GaN (P63mc) with Zr on 2.78% of the Ga sites (1.2×10²¹ cm⁻³), periodic array of neutral dopants, at the undoped r2SCAN lattice, no spin-orbit coupling / TASK on r2SCAN geometries (remark: not checked against measurements) / carrier group velocity at the Fermi surface divided by that of the pristine host band, corrected for the array's zone folding: 0.95 / fraction of spectral weight remaining in the unfolded band at the Fermi surface (FS): 91 % / Zr-projected weight of the band at EF: 4.5 % / fraction of the band on the replaced host atom prior to doping, at the Fermi surface: 1.0 %
the reaction Ir(EtCp)(CO)2* → Ir(EtCp)(CO)* + CO* on Ir(111) precovered with 5.6 NH per nm², 1.61 nm² cell / rev-vdW-DF2 (remark: the layer has a lower arrangement that the search missed; the barrier may be too high, as the path starts above the reactants' lowest state; the layer rearranges into a higher form than its reference, and a lower one may exist; the search may have missed a lower arrangement of the layer) / TS Ir···C distance (bond cleavage): 3.01 Å / ν‡ (magnitude of the imaginary frequency, fixed slab): 40 cm-1 / total net Bader charge of the adsorbed species in the TS geometry: -0.55 e / ZPE(TS) − ZPE(reactant state): -0.02 eV
fluorinated α-Al2O3(0001), with 15.3 F per nm², ligand transfer F* + GaCl3 → Cl* + GaFCl2, which hands Cl to a top Al atom (originally bonded to 3 O and 3 F), 1.37 nm² cell / ωB97M-V//r2SCAN+rVV10 (remark: r2SCAN+rVV10 missed its lab check on barriers; a surface atom is also pulled from its site) / activation barrier relative to the adsorbed state: 2.03 eV / saddle-point energy relative to the separated reactants: 1.61 eV / energy barrier of the back reaction from the adsorbed products: 0.10 eV
ferroelectric orthorhombic HfO2, C-N pair (C_O–N_O), charge 0, spin 1/2, on the O site with 4 Hf at a mean 2.18 Å and the O site with 4 Hf at a mean 2.18 Å, about C1 symmetry, nucleus: Hf with 6 O at 2.03 to 2.38 Å and 1 C at 2.57 Å, 2.57 Å from the atom with the most spin / PBEsol on HSE06 geometries (remark: the electron may be partly the host's own; the isotropic part lacks core polarization) / ¹⁷⁷Hf isotropic hyperfine parameter a_iso: 31.9 MHz / axial part (A∥ − A_iso)/2 of the ¹⁷⁷Hf hyperfine tensor: 6.21 MHz